First-principles data

Crystal  Symmetry  Method  Remark  Mixing energy relative to W2PtAl3 and Nb2PtAl3 in the R-3m structure [meV/atom]
Al3PtWNb  R3m  revTPSS  doubtful: it includes the strain energy of another functional's geometry  -29.74